Computed values

- BaInAs in Pnma: r2SCAN net moment 0.0 μB per atom